Simulation summary

PtZnIn, thin (110)-oriented layer, thickness of about 11 Å, with substitution of the outermost In by Al by PBEsol (remark: doubtful: the k-mesh, or the interpolation on it, may be too coarse) -> work function φ 4.43 eV
Ag2MoBr6, neutral antisite molybdenum on the silver sublattice in a sheet, 36-atom simulation cell by HSE03 (remark: doubtful: this k-mesh is coarse for a metal) -> work function φ 6.56 eV
CaCoNiGe2 in I-4m2, (100) surface, 4.0 Å film by r²SCAN+rVV10 -> work function φ 3.99 eV
CaNi3Sb2 in #12, (100) facet, film 14.2 angstroms in thickness by r2SCAN -> work function φ 4.08 eV
Mn5FeCo6 in #65, (010) facet, film 17.9 angstroms in thickness by r2SCAN -> work function φ 4.40 eV
Mg3Ga in #221, (111) facet, film 7.5 angstroms in thickness by r²SCAN+SOC -> work function φ 3.89 eV
Au3In4Sb2 in #71, (010) facet, film 7.0 angstroms in thickness by mBEEF (remark: doubtful: the cell's symmetry or starting geometry may have kept it from a lower structure) -> work function φ 4.45 eV
ScTi3In3 in #176, (0001) facet, film 7.0 angstroms in thickness by PBEsol -> work function φ 4.26 eV
FeGeOS in #19, (010) facet, film 7.2 angstroms in thickness by rev-vdW-DF2+U (remark: doubtful) -> work function φ 4.96 eV
NbPtCu, thin (11-20)-oriented layer, thickness of about 9 Å, with substitution of the outermost Cu by Ni by HSE06 -> work function φ 4.56 eV
YRhSb in #216, (110) facet, film 4.6 angstroms in thickness by r2SCAN -> work function φ 3.36 eV
Pd6Sb2P in #189, (10-10) facet, film 12.0 angstroms in thickness by r²SCAN+SOC -> work function φ 4.65 eV
Cu11Al in #189, (10-10) facet, film 3.8 angstroms in thickness by PBEsol (remark: doubtful) -> work function φ 4.51 eV
CrRh in #65, (100) facet, film 11.4 angstroms in thickness by mBEEF -> work function φ 4.79 eV
As2Se3, silicon on the arsenic site (6-fold site) in a sheet, 12.5% Si substitution by r2SCAN (remark: doubtful) -> work function φ 4.49 eV
PdAg2 in #62, (001) facet, film 9.1 angstroms in thickness by PBEsol (remark: doubtful) -> work function φ 4.69 eV
Hf3TiS4Se4, chlorine on the sulfur site (site 4 of 4) in a sheet, substituted fraction x = 1/12 by r2SCAN -> work function φ 5.23 eV
NiB in #141, (110) facet, film 4.1 angstroms in thickness by r²SCAN+rVV10 -> work function φ 5.39 eV
RhPdBi4 in #123, (101) facet, film 7.7 angstroms in thickness by LDA -> work function φ 4.26 eV
IrAg2Zn8 in #71, (001) facet, film 11.3 angstroms in thickness by OFR2 -> work function φ 4.07 eV
Rh3Pt7, (100) film, about 14 Å thick ({110} on the underlying cubic axes), with Pd for the outermost Pt by r2SCAN -> work function φ 4.64 eV
Y4Au3Zn in #123, (110) facet, film 10.1 angstroms in thickness by HSE06 -> work function φ 3.42 eV
Ir2Si in #225, (311) facet, film 11.8 angstroms in thickness by r2SCAN -> work function φ 4.88 eV
Ti2TaNi in #123, (110) facet, film 6.3 angstroms in thickness by PBEsol -> work function φ 4.37 eV